Computed values

[DFT (r2SCAN)] grain boundary diffusion of Si along the Σ5 (310)[001] symmetric tilt grain boundary in fcc Ir (remark: this method missed its lab check): migration barrier of the pair of substitutional Si and a vacancy on Ir sites (along [001]) = 1.52 eV, migration barrier of the pair of substitutional Si and a vacancy on Ir sites (along [1-30]) = 1.74 eV, migration barrier of the Si interstitial or interstitialcy (along [001]) = 2.02 eV, migration barrier of the Si interstitial or interstitialcy (along [1-30]) = 2.15 eV